When the second transition state in the aqueous cleavage of the Sn-O bond of Sn(CH3)(OH)2-OSn(OH)2CH3 (a cluster model of a tin-oxo resist) by HF2⁻ (3 further explicit waters, etchant at 1 mol/L, a path on which the metal first binds the new group; at this point: Sn-F forms) is calculated with B3LYP-D4/C-PCM, the interatomic distance r(Sn-O) for the bond to the departing group is 2.259 angstrom, the imaginary frequency magnitude is 72 cm-1 and the bond angle between the attacking and departing groups is 63 °.